DFT results

- SnNi$_{4}$Lu [#216], DFT-r2SCAN optimised crystal structure: r2SCAN Fermi velocity averaged over the Fermi surface 2.93 ×10⁵ m/s
- α-cristobalite SiO2(101) with 4.9 single silanols per nm², etch step (*O)2SiF2 + H2S(g) → (*O)SiF2(SH) + *OH (H2S breaking the Si-O back bond; once the site has reacted with 1 HF), 1.63 nm² cell: transition-state theory on HSE06-D3(BJ)//r2SCAN+rVV10 with a CCSD(T) cluster correction (remark: r2SCAN+rVV10 missed its lab check on barriers; a higher saddle may lie on the way) log10 of the reaction rate per free site in s⁻¹ from the gas phase at 1 Torr and 25 °C -25.8, log10 of the reaction rate per free site in s⁻¹ from the gas phase at 1 Torr and 250 °C -14.0, log10 of the reaction rate per free site in s⁻¹ from the gas phase at 1 Torr and 600 °C -7.6, base-10 logarithm of the first-order rate constant in s⁻¹ for reaction of the adsorbed reactant at 25 °C -23.2, base-10 logarithm of the first-order rate constant in s⁻¹ for reaction of the adsorbed reactant at 250 °C -8.4, base-10 logarithm of the first-order rate constant in s⁻¹ for reaction of the adsorbed reactant at 600 °C -0.5
- NbAl$_{3}$ [#139], Nb-rich by 0.2 at.%, D0_22 phase: RPBE + transition-state theory with r2SCAN vibrations (remark: the same calculation in r2SCAN missed its lab check on diffusion in compounds; leaves out a mechanism that could be faster; a lower path may exist) local Arrhenius slope −k$_{B}$ ∂ln D/∂(1/T) at 300 °C for net-transport, non-tracer D of Al within the basal plane 2.25 eV, log10 of the mass-transport (not tracer) diffusion coefficient of Al in cm²/s at 100 °C in the basal plane -32.1, log10 of the mass-transport (not tracer) diffusion coefficient of Al in cm²/s at 300 °C in the basal plane -21.6, log10 of the mass-transport (not tracer) diffusion coefficient of Al in cm²/s at 400 °C in the basal plane -18.6
- gas-phase reaction WF6 + SiH(OSiH3)3 → W(Si(OSiH3)3)F5 + HF, second reactant: a molecular model of a hydride; surface modeled: silica: transition-state theory with Eckart tunneling on ωB97M-V//ωB97X-D3(BJ) (remark: not checked against measurements) decadic logarithm of the reaction rate constant in cm³ per molecule per second at 100 °C in the high-pressure limit -44.4, decadic logarithm of the reaction rate constant in cm³ per molecule per second at 200 °C in the high-pressure limit -38.2, decadic logarithm of the reaction rate constant in cm³ per molecule per second at 300 °C in the high-pressure limit -34.1, decadic logarithm of the reaction rate constant in cm³ per molecule per second at 400 °C in the high-pressure limit -31.1
- gaseous FeH(CO)3, name: tricarbonylhydridoiron: B2GP-PLYP-D3(BJ)//ωB97X-D3(BJ) (remark: not checked against measurements; the double hybrid and the other functionals disagree; a ground state's spin is unsure; spin-contaminated) electron affinity E(optimized neutral) − E(optimized anion) 0.75 eV
- HfCl$_{4}$ adsorbed on Ru(0001)-(2×2)-O with 0.25 ML O in hcp hollows, non-dissociative adsorption, θ = 0.99 nm⁻²: r2SCAN+rVV10 distortion energy of the surface on adsorption 0.56 eV, E$_{def}$(adsorbate) 2.02 eV, adsorbate-surface interaction energy E$_{int}$ at the adsorbed geometry -5.38 eV, ΔE$_{c}$,nl on adsorption (nonlocal dispersion term) -0.83 eV, ΔE$_{ZPE}$ on adsorption 0.02 eV, highest harmonic wavenumber of the adsorbate 368 cm^-1
- gallium zinc oxide (amorphous, 1 Ga per 5 Zn), Ga atom (bonded to 4 O at 1.83 to 1.89 Å) (the higher in coupling of 2 such), undefected host, quenched structure no. 2: r2SCAN (remark: such values missed their lab check; a learned potential made the glass) ⁷¹Ga quadrupolar coupling constant C_Q 21.0 MHz, EFG asymmetry parameter η 0.41
- H-terminated Si(100)-(2×1) (one H per dimer atom), Si atom (in F2Si; bonded to 2 F, and to 2 Si of the surface) of reacted SiF2 (inserted into a surface Si-Si bond), surface concentration Γ = 0.85 nm⁻²: r2SCAN+rVV10 (remark: other products may be lower) Si-F bond distance 1.60 Å, Si–Si bond length to the surface 2.34 Å, height h above the top non-H atom of the adsorbate-free slab 1.5 Å
- an isolated pair of neutral Ir atoms, lowest electronic state found, spin-unrestricted: scalar-relativistic CCSD(T) (remark: unlike r2SCAN's) net number of unpaired electrons at 1.8 Å 0.00
- O vacancy near the amorphous HfO$_{2}$/amorphous In$_{3}$GaZn$_{2}$O$_{8}$ interface, mixed Ga/In coordination (2 Ga, 2 In), 2.9 Å inside a-In$_{3}$GaZn$_{2}$O$_{8}$ from interface 1, E$_{F}$ at the top of the a-In$_{3}$GaZn$_{2}$O$_{8}$ valence band, μ set by molecular O$_{2}$: HISS (remark: one site in one model; includes a wider rearrangement of the stack; not converged with the cell's size; a lower structure may be missing; not checked against measurements) E^f (q = +2) -2.32 eV
- gaseous Cu(NH3)⁺, singlet, cation of: amminecopper: ωB97X-D3(BJ) internuclear separation R(Cu–N) 1.959 Å
- amorphous indium gallium zinc oxide with an atomic ratio of In:Ga:Zn = 3:1:1, O atom (neighbours In at 2.01 Å (which has 5 O), In at 2.08 Å (6 O), In at 2.16 Å (5 O); 2.69 Å from the defect) at an O vacancy (charge +2; the missing O was bonded to 2 In and 2 Zn; nearest metals Zn at 2.2 Å, In at 2.4 Å, In at 2.5 Å, Zn at 2.7 Å and Ga at 3.4 Å), spectrum broadened by 1 eV, photon energies calibrated using the experimental ZnO peak: r2SCAN with half a core hole (remark: such values missed their lab check; a learned potential made the glass) X-ray absorption onset E$_{onset}$ at the O K edge (0.25 Mb criterion) 531.09 eV, normalized first moment of the O K-edge XAS spectrum over 528–548 eV 538.55 eV, O K-edge NEXAFS peak position (1st of 4) 533.6 eV, position of the 2nd of 4 oxygen K-edge absorption peaks 537.2 eV, hν at O K-edge XAS peak 3 of 4 540.0 eV, energy position of peak 4 of 4 in the O K-edge X-ray absorption near-edge structure 545.6 eV
- interstitial O at the Σ5 (210)[001] symmetric tilt grain boundary in L12 Al3Sc, 0.89 solute atoms per nm²: PBEsol + Landauer transport (remark: the same calculation in r2SCAN missed its lab check on pure metals' clean boundaries; may not be converged) RA_doped − RA_clean 0.24 fΩ m², specific resistance 1.72 fΩ m², average reflection probability R 49.8 %, Landauer conductance per unit area 0.2903 ×10¹⁵ S/m²
- amorphous In-Zn oxide (In:Zn = 1:3), 18 In atoms, defect-free, quenched sample 2: LAK on r2SCAN geometries (remark: such values missed their lab check, which had only other elements; a learned potential made the glass) ¹¹⁵In C_Q magnitude averaged over all sites 189 MHz, mean indium-115 quadrupolar coupling magnitude C_Q for the 10 atoms with 5 oxygen nearest neighbours 211 MHz, mean indium-115 quadrupolar coupling magnitude C_Q for the 8 atoms with 6 oxygen nearest neighbours 162 MHz
- reaction Cu(NH$_{2}$)(g) + e⁻ → Cu⁺(g) + NH$_{2}$(g) + 2e⁻: CCSD(T)//ωB97X-D3(BJ) (remark: not checked against measurements) thermochemical onset at 0 K 10.39 eV
- gaseous tBu-amd, name: the neutral radical of the N,N'-di-tert-butylacetamidinato ligand: ωB97M-V without VV10//ωB97X-D3(BJ) (remark: not checked against measurements) average static electronic dipole polarizability 21.6 Å3
- polar o-Hf$_{0.5}$Zr$_{0.5}$O$_{2}$ with 6.25% of the cations replaced by Al and 1.56% of the O sites left vacant as compensation, (111) film, ε$_{xx}$ = ε$_{yy}$ = +2%, single SQS cell (Hf$_{15}$Zr$_{15}$Al$_{2}$O$_{63}$): r2SCAN+rVV10 mean Z* of Al 3.38 e, mean Z* of Hf 5.20 e, mean Z* of Zr 5.27 e, mean Z* of O -2.60 e
- gas-phase dissociation In(CH2SiMe3)Cl2⁺ → In(CH2SiMe3)Cl + Cl⁺: ωB97M-V//ωB97X-D3(BJ) (remark: not checked against measurements) D(0 K) 7.79 eV
- indium zinc oxide (amorphous, 5 In per 1 Zn), In atom (neighbours O at 2.03, 2.15, 2.16, 2.31 and 2.36 Å; H at 1.82 Å; nearest metal Zn at 2.98 Å; 1.82 Å from the defect) at interstitial H (charge -1; as H on metal; nearest metals In at 1.8 Å, In at 2.6 Å, In at 2.7 Å, In at 3.0 Å and In at 3.1 Å): r2SCAN ΔSCF (remark: not checked against measurements; a learned potential made the glass; usually not the lowest form at this charge; without the cell's charged background, about 0.2 eV higher per unit of positive charge) indium 3d core-level binding energy minus its mean value in the film without defects -0.55 eV
- low-density a-InGaZnO$_{4}$ (ρ = 4.75 g/cm³), O atom (bonded to 1 In and 2 Ga; 3.15 Å from the defect) at an O vacancy holding two H (charge +2; as one H on metal and a hydroxyl; the missing O was bonded to 1 In, 1 Ga and 1 Zn; nearest metals Ga at 1.8 Å, In at 2.1 Å, Zn at 2.6 Å, Ga at 3.1 Å and Zn at 3.8 Å): LAK on r2SCAN geometries (remark: such values missed their lab check; a learned potential made the glass) electric quadrupole coupling constant C_Q of the O-17 nucleus 3.32 MHz
- gallium zinc oxide (amorphous, 5 Ga per 1 Zn), Ga atom (bonded to 4 O; to 5 O without the defect; 3.70 Å from the defect) at interstitial H (charge -1; as a hydroxyl; nearest metals Zn at 2.4 Å, Ga at 2.4 Å, Ga at 2.9 Å, Ga at 3.1 Å and Ga at 3.6 Å): HSE06 on r2SCAN geometries (remark: such values missed their lab check; a learned potential made the glass; metals trap two of the electrons, and in HSE06 such forms are almost never as stable as charge +1; includes a lasting rearrangement of the glass) ⁷¹Ga quadrupolar coupling constant C_Q -19.7 MHz
- β-Ga$_{2}$O$_{3}$, C dopant on an O site, O sublattice position coordinated by 4 Ga atoms, mean separation 2.01 Å, total spin magnetization 1 μB (charge state -1), 0 μB (charge state -2), metastable state of the -1 defect: r2SCAN + one-dimensional multiphonon theory with HSE06 coupling (remark: the host also self-traps holes; from an extrapolated curve; other routes probably dominate; such values missed their lab check badly, and real capture can be far faster) direct MPE hole capture cross section at 300 K (initial charge -2) 1e-19 cm²
- amorphous Si3N4 with 4.3 NH2 and 4.3 NH per nm², reaction [C4H11N]* + MoCl5 → [C4H11N]·MoCl5 at a full inhibitor layer of butylamine (bound by BuNH2 → C4H11N*; 1.7 per nm²), less one molecule per cell,, 1.16 nm² cell: r2SCAN+rVV10 (remark: one patch of a glass that a learned potential made; the slab has a lower form) reacting Mo···N separation at the transition state 2.59 Å, reacting N···Si separation at the transition state 2.54 Å
- amorphous HfO$_{2}$ with a surface OH density of 6.7 nm⁻², band of the O-H stretch of hydrogen-bonded OH bonded to two Hf (the higher in wavenumber of 2 such; one mode per cell), 1.2 nm² supercell: PBEsol (remark: not checked against measurements; one small patch, and a learned potential made the glass; rough, from few k-points) I$_{IR}$ per cell (in-plane, x + y) 1100 km/mol
- CHCCHCHCC adsorbate on Mo(111): r2SCAN+rVV10//rev-vdW-DF2 (remark: the same calculation in rev-vdW-DF2 missed its lab check) ΔE$_{f}$ [CH$_{4}$(g)/H$_{2}$(g) reference] 5.07 eV
- clean TiN(100), reaction Ru(PhEt)(Et-chd) → Ru(PhEt)* + Et-chd* (Ru(PhEt)(Et-chd) = (1-ethyl-1,4-cyclohexadiene)(ethylbenzene)ruthenium), cell footprint 1.16 nm², gas pressure set to 10 Pa: transition-state theory on rev-vdW-DF2//r2SCAN+rVV10 (remark: this method missed its lab check on sticking probabilities; a by-product's leaving isn't counted; a lower path may exist; a lower, reacted state exists; crowded by its periodic images; other bonds change too; the saddle may be that of another motion) log10 of net reaction events per site per second at 150 °C, disregarding competing reactions -6.5, log10 of net reaction events per site per second at 250 °C, disregarding competing reactions -5.5, log10 of net reaction events per site per second at 350 °C, disregarding competing reactions -4.8, log10 of net reaction events per site per second at 450 °C, disregarding competing reactions -4.3
- amorphous GeS2, one He atom, at one cell's bottleneck, centred 2.38 Å from the nearest atom of the undisturbed glass, closest contact He to S 2.63 Å: transition-state theory on r2SCAN+rVV10 (remark: not checked against measurements; a learned potential made the glass; a lower path may be missing; uncertain by an order of magnitude or more; a real film may be far more permeable) log_10 of the 25 °C dilute-gas permeability through that cell, expressed in mol s⁻¹ m⁻¹ Pa⁻¹ -16.5, log_10 of the 200 °C dilute-gas permeability through that cell, expressed in mol s⁻¹ m⁻¹ Pa⁻¹ -15.0, log_10 of the 400 °C dilute-gas permeability through that cell, expressed in mol s⁻¹ m⁻¹ Pa⁻¹ -14.3
- amorphous In-Ga-Zn oxide (In:Ga:Zn = 4:2:3), O atom (bonded to 2 In and 2 Zn; 2.98 Å from the defect) at interstitial H (charge +1; as a hydroxyl; nearest metals Zn at 2.4 Å, In at 2.5 Å, Zn at 2.5 Å, In at 2.6 Å and In at 2.6 Å): r2SCAN (remark: such values missed their lab check; a learned potential made the glass) electric quadrupole coupling constant C_Q of the O-17 nucleus -2.96 MHz, EFG asymmetry parameter η 0.58
- amorphous indium gallium zinc oxide with an atomic ratio of In:Ga:Zn = 1:1:2, O atom (bonded to 2 In, 1 Ga and 1 Zn; 3.52 Å from the defect) at an O vacancy holding one H (charge -1; as H on metal; the missing O was bonded to 2 In and 2 Zn; nearest metals Zn at 1.6 Å, In at 1.9 Å, Zn at 2.3 Å, In at 2.8 Å and Zn at 3.5 Å): r2SCAN (remark: not checked against measurements; a learned potential made the glass; metals trap two of the electrons, and in HSE06 such forms are almost never as stable as charge +1; without the cell's charged background, about 0.2 eV higher per unit of positive charge; with the core hole its sign may differ) initial-state O 1s core-level shift (CLS) from the mean O binding energy in the defect-free film 0.23 eV, initial-state ΔBE(O 1s) vs. the same atom without the defect 0.04 eV
- C [#227], Sb substitutional, net magnetization 0 μB (q = +1), 1 μB (q = 0): HSE06 + one-dimensional multiphonon theory (remark: from an extrapolated curve; near or past the s-wave limit, so it only shows fast capture; such values missed their lab check badly, and real capture can be far faster) σ$_{n}$ (direct multiphonon, 300 K, q = +1) 5.9e-13 cm², σ$_{n}$ (direct multiphonon, 150 K, q = +1) 9.9e-13 cm², σ$_{n}$ (direct multiphonon, 450 K, q = +1) 4.5e-13 cm², direct multiphonon electron capture coefficient at 300 K for the defect in charge state +1 9.9e-06 cm³/s, activation energy of the electron capture cross-section near 300 K, charge state +1 -0.02 eV
- the gas-phase dissociation Fe(dmbd) → Fe + dmbd, dmbd: 2,3-dimethylbutadiene: PBE0-D3(BJ)//ωB97X-D3(BJ) (remark: not checked against measurements) D_0 1.10 eV
- wurtzite ZnO [P63mc], vacancy of O next to interstitial H, net spin 0 μB at charge +3 and 1 μB at charge +2, in a metastable form at charge +2: DD-r2SCAN (remark: one charge is never the lowest (negative U); the pair isn't bound at some charges; from an extrapolated curve; such values missed their lab check) relaxation energy in charge state +2, from the equilibrium geometry of charge state +3 0.97 eV, electron–phonon coupling strength (Huang–Rhys factor) in charge state +2, from the geometry of charge state +3 52